Relaxed structures from a DFT study of Ca on Ga's site next to Li on Ga's site in Ga2O3 (C2/m); on the Ga site with 4 O at a mean 1.84 Å and the Ga site with 6 O at a mean 2.00 Å

They can include metastable forms, forms that only their symmetry keeps from distorting, and reference structures, such as a clean host or a free molecule. Many lattices were held, and may come from another functional. Learned potentials proposed many of the starting structures, and made any amorphous part.

A supercell with the defect (1 Ca, 66 Ga, 1 Li and 102 O atoms, charge -2, net moment 1 μB), relaxed in HSE06:
170
Lattice="-3.3507 -4.5598 -11.2842 -1.3888 -12.1593 5.641 -10.8679 6.0797 -5.6454" pbc="T T T"
Ga -13.528 1.513 -15.272
O -13.047 -4.571 -13.505
O -13.08 -1.519 -13.505
O -13.066 1.522 -13.493
Ga -10.178 -0.013 -12.962
Ga -10.176 -3.053 -12.944
O -9.175 -4.562 -12.688
O -9.197 -1.532 -12.657
Ga -13.385 -6.089 -12.326
Ga -13.391 -3.05 -12.342
Ga -13.393 0 -12.332
O -11.521 -6.095 -11.663
O -11.534 -3.012 -11.673
O -11.519 -0.005 -11.658
O -5.345 -4.515 -11.643
O -7.355 -6.085 -11.031
O -13.551 -7.614 -10.943
O -13.561 -4.549 -10.943
O -7.438 -3.045 -10.897
O -13.579 -1.508 -10.934
Ga -11.704 -10.662 -10.264
Ga -11.63 -7.606 -10.208
Ga -5.609 -6.079 -10.229
Ga -11.662 -4.558 -10.233
Ga -5.537 -3.037 -10.244
Ga -11.678 -1.526 -10.247
Ga -11.683 1.519 -10.243
Li -8.833 -6.08 -9.899
O -3.662 -6.08 -9.917
O -9.847 -4.546 -9.934
O -9.777 -1.542 -9.906
O -9.777 1.497 -9.919
O -9.814 -7.654 -9.816
Ga -8.827 -9.147 -9.68
Ga -8.816 -3.127 -9.607
Ga -8.785 -0.029 -9.637
O -12.052 -12.185 -9.091
O -12.134 -9.175 -9.122
O -12.154 -6.062 -9.117
O -5.851 -4.545 -9.072
O -12.097 -3.012 -9.081
O -5.867 -1.512 -9.08
O -12.036 0.003 -9.092
O -12.004 3.044 -9.085
O -5.896 -7.597 -9.039
O -8.302 -5.658 -8.07
O -8.185 -9.414 -8.003
O -8.317 0.03 -7.861
O -8.338 -12.24 -7.838
O -8.342 -2.947 -7.831
Ga -11.664 -9.153 -7.357
Ga -11.666 -6.051 -7.36
Ga -5.428 -13.681 -7.3
Ga -5.436 -10.653 -7.314
Ga -5.364 -7.605 -7.276
Ga -5.412 -4.541 -7.303
Ga -11.581 -3.025 -7.327
Ga -5.44 -1.507 -7.305
Ga -11.582 0.006 -7.318
Ga -11.565 3.034 -7.308
O -10.828 -7.6 -7.054
O -4.43 -12.168 -7.023
O -10.604 -10.639 -7.047
O -4.421 -9.148 -7.025
O -4.42 -6.056 -7.016
O -10.612 -4.559 -7.031
O -4.439 -3.016 -7.01
O -10.592 -1.508 -7.018
O -10.574 1.512 -7.03
O -10.578 4.554 -7.03
Ca -8.681 -7.585 -6.913
Ga -8.674 -13.723 -6.656
Ga -8.661 -10.685 -6.707
Ga -2.542 -3.038 -6.678
Ga -8.673 -1.465 -6.697
Ga -8.667 1.535 -6.701
Ga -8.694 -4.437 -6.633
O -6.758 -13.686 -5.997
O -6.739 -10.685 -5.994
O -12.941 -9.152 -5.99
O -12.942 -6.041 -5.988
O -6.757 -4.529 -6.023
O -6.771 -1.497 -6
O -6.779 1.523 -6.01
O -6.626 -7.582 -5.932
O -8.823 -12.195 -5.28
O -8.796 -9.264 -5.253
O -2.709 -4.559 -5.274
O -8.827 -2.989 -5.264
O -2.693 -1.512 -5.283
O -8.832 0.009 -5.286
O -8.841 3.028 -5.293
O -8.805 -5.914 -5.25
Ga -6.912 -12.158 -4.601
Ga -6.936 -9.118 -4.616
Ga -13.046 -7.598 -4.607
Ga -6.938 -6.077 -4.613
Ga -6.925 -3.025 -4.587
Ga -6.939 0 -4.591
Ga -6.95 3.03 -4.604
O -5.004 -15.188 -4.261
O -4.991 -12.167 -4.259
O -11.126 -7.607 -4.289
O -11.168 -4.552 -4.276
O -5.018 -3.028 -4.286
O -11.151 -1.524 -4.287
O -5.029 0.005 -4.281
O -11.16 1.518 -4.276
O -5.013 -9.128 -4.246
O -5.021 -6.064 -4.244
Ga -3.992 -13.681 -3.975
Ga -4.01 -10.64 -3.976
Ga -10.149 -9.15 -4.013
Ga -4.043 -7.594 -3.98
Ga -10.155 -6.067 -4.005
Ga -4.038 -4.548 -3.966
Ga -10.177 -3.041 -3.976
Ga -4.032 -1.509 -3.992
Ga -10.177 -0.001 -3.985
Ga -10.186 3.045 -3.996
O -7.239 -10.649 -3.431
O -7.307 -7.597 -3.44
O -7.243 -4.541 -3.441
O -7.268 -1.515 -3.43
O -7.289 1.514 -3.44
O -3.528 -1.521 -2.253
O -3.57 -13.675 -2.19
O -3.593 -10.63 -2.186
O -9.723 -9.121 -2.223
O -3.595 -7.587 -2.198
O -9.721 -6.079 -2.222
O -3.569 -4.537 -2.201
O -9.699 -3.044 -2.217
O -3.583 1.491 -2.185
Ga -6.817 -10.63 -1.659
Ga -6.834 -7.589 -1.673
Ga -6.817 -4.551 -1.663
Ga -6.815 -1.521 -1.642
O -5.835 -12.153 -1.36
O -5.843 -9.104 -1.362
O -5.835 -6.078 -1.388
O -11.947 -4.556 -1.388
O -5.826 -3.038 -1.372
Ga -10.062 -7.6 -1.074
Ga -10.04 -4.559 -1.052
Ga -3.936 -12.152 -1.03
Ga -3.935 -9.103 -1.035
Ga -3.925 -6.058 -1.045
Ga -3.906 -3.002 -1.025
Ga -3.909 -0.046 -1.016
O -2.044 -9.11 -0.364
O -8.184 -7.621 -0.385
O -2.04 -6.092 -0.372
O -8.171 -4.59 -0.389
O -1.999 -3.087 -0.347
O -10.24 -6.111 0.335
O -4.085 -4.577 0.341
O -4.106 -10.621 0.381
O -4.095 -7.601 0.375
Ga -2.21 -10.637 1.048
Ga -2.198 -7.604 1.032
Ga -2.218 -4.555 1.057
O -6.461 -6.135 1.313
O -6.432 -9.131 1.375
Ga -5.437 -10.638 1.689
Ga -5.44 -7.607 1.677
O -2.522 -12.163 2.203
O -2.536 -9.12 2.208
O -2.479 -6.099 2.187
Ga -2.074 -12.155 3.979
